melt-quenched amorphous Ga0.7Si0.3O1.65 by r2SCAN with HSE06's shift (remark: a learned potential made the glass) -> refractive index at 633 nm 1.725
melt-quenched amorphous Ga0.08Ge0.34Te0.58 by a learned potential -> density 5.338 g/cm³, number density 30.83 atoms/nm³, mean coordination 2.999
melt-quenched amorphous Si0.21Sb0.39Te0.4 by r2SCAN (remark: a learned potential made the glass) -> static dielectric constant 28.9
amorphous Ta83Hf10Al7 oxide by r2SCAN+rVV10 (remark: a learned potential made the glass) -> density 7.458 g/cm³, Young's modulus 97.6 GPa, mean coordination of the cations 5.62, mean bond length 1.970 Å, formation energy -3.10 eV/atom
amorphous Sn44Zn36Si13Ga7 oxide by r2SCAN+rVV10 (remark: a learned potential made the glass) -> density 5.611 g/cm³, Young's modulus 108 GPa, mean coordination of the cations 5.02, mean bond length 1.986 Å, formation energy -1.90 eV/atom
melt-quenched amorphous Ga0.11Ge0.31Se0.5S0.08 by r2SCAN+rVV10 (remark: a learned potential made the glass) -> density 4.472 g/cm³, Young's modulus 26.7 GPa, mean coordination 2.91, mean bond length 2.431 Å, formation energy -0.300 eV/atom
amorphous B69Mg21Si10 oxide by r2SCAN+rVV10 (remark: a learned potential made the glass) -> density 2.236 g/cm³, Young's modulus 50.0 GPa, mean coordination of the cations 3.61, mean bond length 1.598 Å, formation energy -2.67 eV/atom
melt-quenched amorphous B-H-N (27 at.% H and 14 at.% N, balance B, 2.428 g/cm3) by r2SCAN+rVV10 (remark: a learned potential made the glass) -> Young's modulus 334 GPa, mean coordination 5.25, mean bond length 1.696 Å, formation energy -0.0738 eV/atom, pressure 21 GPa
melt-quenched amorphous Ta0.54Ti0.36Hf0.1O2.27 by r2SCAN with HSE06's shift (remark: a learned potential made the glass) -> calculated Tauc gap 4.39 eV, refractive index at 633 nm 2.204
amorphous W70Si17Cu13 by r2SCAN (remark: a learned potential made the glass) -> density 15.55 g/cm³, mean coordination 12.3, mean bond length 2.785 Å, formation energy 0.263 eV/atom
melt-quenched amorphous Ge0.115As0.39Te0.371Se0.124 by a learned potential -> density 4.952 g/cm³, number density 31.49 atoms/nm³, mean coordination 2.674
amorphous Al53Nb47 oxide by r2SCAN+rVV10 (remark: a learned potential made the glass) -> density 4.047 g/cm³, Young's modulus 107 GPa, mean coordination of the cations 5.01, mean bond length 1.884 Å, formation energy -3.02 eV/atom
melt-quenched amorphous Ta0.52Ge0.48O2.26 by r2SCAN+rVV10 (remark: a learned potential made the glass) -> density 5.779 g/cm³, Young's modulus 74.2 GPa, mean coordination of the cations 4.88, mean bond length 1.867 Å, formation energy -2.43 eV/atom
melt-quenched amorphous Hf0.43Al0.26Zr0.26Y0.05O1.845 by r2SCAN with HSE06's shift (remark: a learned potential made the glass) -> calculated Tauc gap 5.35 eV, refractive index at 633 nm 2.021
melt-quenched amorphous Al0.45Si0.28La0.27O1.64 by r2SCAN+rVV10 (remark: a learned potential made the glass) -> density 3.914 g/cm³, Young's modulus 89.2 GPa, mean coordination of the cations 4.93, mean bond length 2.034 Å, formation energy -3.31 eV/atom
melt-quenched amorphous SiAlOxNy (Si:Al = 73:27, O:N = 56:44) by r2SCAN+rVV10 (remark: a learned potential made the glass) -> density 2.886 g/cm³, Young's modulus 163 GPa, mean coordination of the cations 4.03, mean bond length 1.726 Å, formation energy -2.10 eV/atom
melt-quenched amorphous Hf0.73Ti0.15Si0.12O2 by r2SCAN with HSE06's shift (remark: a learned potential made the glass) -> calculated Tauc gap 4.59 eV, refractive index at 633 nm 2.028
amorphous Ge8Se50Te42 by r2SCAN+rVV10 (remark: a learned potential made the glass) -> density 5.002 g/cm³, Young's modulus 16.6 GPa, mean coordination 2.29, mean bond length 2.573 Å, formation energy 0.0312 eV/atom
amorphous In57Ga43 oxide by r2SCAN (remark: a learned potential made the glass) -> static dielectric constant 13.6
amorphous Nb35Ti13Te52 oxide by r2SCAN+rVV10 (remark: a learned potential made the glass) -> density 4.948 g/cm³, Young's modulus 57.3 GPa, mean coordination of the cations 4.75, mean bond length 1.950 Å, formation energy -2.05 eV/atom
melt-quenched amorphous ZrHfSiOxNy (Zr:Hf:Si = 81:14:5, O:N = 65:35) by r2SCAN (remark: a learned potential made the glass) -> static dielectric constant 25.7
melt-quenched amorphous In0.63Ga0.2Sn0.17O1.59 by r2SCAN (remark: a learned potential made the glass) -> static dielectric constant 15.4
melt-quenched amorphous La0.45Hf0.3Al0.18Zr0.07O1.685 by r2SCAN+rVV10 (remark: a learned potential made the glass) -> density 6.756 g/cm³, Young's modulus 106 GPa, mean coordination of the cations 6.23, mean bond length 2.270 Å, formation energy -3.68 eV/atom
melt-quenched amorphous Sn0.42In0.29Zn0.29O1.57 by r2SCAN with HSE06's shift (remark: a learned potential made the glass) -> refractive index at 633 nm 2.089